Computed values

Ag₆Ca₅Sr (P2/m), neutral point defect Sr_Ca (site 3 of 3), simulation box of 24 atoms
functional: BEEF-vdW
electronic density of states near the Fermi level (within about 0.4 eV): 0.695 states/eV per atom

RhCoLa₂O₆ (R3̄), (112̄0) surface, thickness t = 5.6 Å
functional: DFT-r2SCAN
ionization energy: 4.89 eV

HfWRuC (P-6m2), Mo substituting for W, 1 in 8
functional: SevenNet-l3i5 (machine-learned potential)
substitutional energy: -0.26 eV

Mo₄NbTi (Cmmm)
functional: PET-OMat-S (machine-learned potential)
lowest zone-center optical phonon frequency (negative if imaginary): 176.4 cm^-1

Ni₃Ti₅ (P4/mmm), point defect Mn_Ti (14-fold site), site fraction 1/20
functional: DFT-r2SCAN
a-axis lattice constant: 2.997 Å
c: 12.47 Å
mean dopant–neighbour distance over the 14 closest atoms: 2.746 Å
relative change in mean atomic volume: -1.696 %

Rb₄SeTe (R3̄m), (112̄0) surface, thickness t = 5.8 Å
functional: DFT-HSE06
mean nearest-neighbour distance: 3.400 Å
height difference between the highest and lowest nuclei in the film: 3.168 Å
minimum atomic pair distance r_min: 3.353 Å

AlPtY₂ (P4/mmm), (110) surface, thickness t = 10.0 Å
functional: DFT-HSE06
electronic density of states near the Fermi level (within about 0.2 eV): 0.496 states/eV per atom

PbFe₃Ge₂ (P6/mmm)
functional: DFT-PBEsol
formation energy from the elements: -0.01 eV/atom

NiPt₂Fe₃ (P4/mmm)
functional: DFT-PBEsol
elastic modulus C13: 165.7 GPa
elastic modulus C33: 326.4 GPa
elastic modulus C44: 132.4 GPa
largest single-site spin moment (m_max): 2.855 μ_B
Poisson's ratio νH in the Hill approximation: 0.289
aggregate compressional wave velocity VP: 5.253 km s⁻¹

BiCa₂As (P4/mmm), neutral point defect V_Bi, 32-atom supercell, referenced to the pure elements
functional: DFT-HSE06
remark: doubtful: it includes the strain energy of another functional's geometry
ΔEf: 1.07 eV

RhBa₂ (P4₂/mnm), (001) surface, thickness t = 11.4 Å
functional: DFT-HSE06
computed VBM–CBM gap: 0.00 eV

V₂Sr₃BaO₈ (Amm2)
functional: DFT-PBEsol
electronic density of states near the Fermi level (within about 0.4 eV): 0.310 states/eV per atom
spin polarisation in the vicinity of the Fermi level: 69.67 %
largest single-site spin moment (m_max): 0.744 μ_B
ΔE_mix vs. I4/mmm Sr₂VO₄ and I4/mmm Ba₂VO₄: 11.69 meV per atom

BiIn₇Au₄ (P4̄3m), neutral point defect V_In (site 2 of 3), simulation box of 24 atoms
functional: DFT-r2SCAN
mean radial shift ⟨Δr⟩ of the defect's first neighbours (negative if inward): 0.051 Å
max. displacement of host atoms: 0.139 Å

Sn₂Ni₄CaSr (P6̄m2), neutral point defect V_Ca, simulation box of 32 atoms
functional: DFT-HSE06
electronic density of states near the Fermi level (within about 0.4 eV): 0.487 states/eV per atom

InCsBr₃ (P1̄), (001) surface, thickness t = 8.7 Å
functional: DFT-PBEsol
ionization energy: 5.78 eV

W6SeS3 (Amm2)
functional: optB88-vdW
computed VBM–CBM gap: 0.00 eV

InNiZrLi (F4̄3m), neutral point defect V_In, 32-atom supercell, referenced to the pure elements
functional: DFT-r2SCAN
ΔEf: 4.47 eV

Zn₃Ni₂V (P4/mmm)
functional: HISS
atomic volume: 12.2 Å³ per atom

Ni₆SiGe (Fm3̄m)
functional: RPA@r²SCAN
ΔE_mix vs. Pm3̄m Ni₃Si and Pm3̄m Ni₃Ge: 19.83 meV per atom

Y4O2IBr3 (Cm)
functional: vdW-DF-cx
electronic density of states near the Fermi level (within about 0.4 eV): 0.526 states/eV per atom

Ag2Al (C2/m), (100) surface, 19.8 Å film
functional: PET-OMat-S (machine-learned potential)
surface energy σ: 0.87 J/m²

TiAg2Cu3Al4 (Cm), neutral Ag vacancy (13-fold site), 30-atom cell
functional: DFT-PBEsol
electronic density of states near the Fermi level (within about 0.4 eV): 0.526 states/eV per atom

W₂La₃N₆ (I4/mmm), (101) surface, thickness t = 7.8 Å
functional: DFT-PBEsol
surface energy σ: 1.38 J/m²

TiPdIn, (10-10) film, about 8 Å thick, with Mg for the outermost In
functional: PBEsol+DMFT
largest persistent d-electron local moment in the paramagnet: 0.471 μ_B
largest instantaneous d-shell magnetic moment: 1.760 μ_B
quasiparticle mass renormalization: 1.331

Zr2Sn3S5Se5 (P1), Cl substituting for S (site 1 of 5), 1 in 10
functional: HSE06+D3(BJ)
remark: doubtful: it includes the strain energy of another functional's geometry
substitutional energy: -0.73 eV

MnSrBaO₄ (I4mm), point defect La_Sr, site fraction 1/4
functional: DFT-HSE06
remark: doubtful: it includes the strain energy of another functional's geometry
substitutional energy: -2.43 eV

EuCd2Sb2 (P-3m1), (0001) surface, 14.9 Å film
functional: DFT-PBEsol
remark: doubtful
electronic density of states near the Fermi level (within about 0.2 eV): 0.665 states/eV per atom

InCo₃Y₃ (Cmcm), point defect Sn_In, site fraction 1/6
functional: DFT-r2SCAN
substitutional energy: -0.50 eV

In₂FeS₄ (I4̄2m), neutral point defect V_Fe, 35-atom supercell, referenced to the pure elements
functional: r²SCAN+rVV10
remark: doubtful: it includes the strain energy of another functional's geometry
ΔEf: 1.97 eV

ZnNiCoTi (F4̄3m), (110) surface, thickness t = 10.2 Å
functional: OFR2
remark: doubtful: it includes the strain energy of another functional's geometry
surface energy σ: 2.07 J/m²

Sn₃CdPb₂S₆ (P1̄), neutral point defect V_Sn (5-fold site), simulation box of 36 atoms
functional: DFT-HSE06
computed maximum gap around the Fermi energy: 0.208 eV
computed occupied-unoccupied gap: 0.151 eV

Mg2BN2Br (C2/c), (001) surface, 12.2 Å film
functional: DFT-HSE06
computed VBM–CBM gap: 4.22 eV